DFT results

Q: What does r2SCAN+rVV10 give for SiMe3(NMe2) adsorbed on Si(111), with one Cl on each top Si atom (molecularly adsorbed at 0.87 per nm²)?
A: The min. nonbonded d(N···Cl), N in adsorbate, Cl in surface is 3.05 Å and the largest adsorption-induced change in Si-C bond length is -0.010 Å.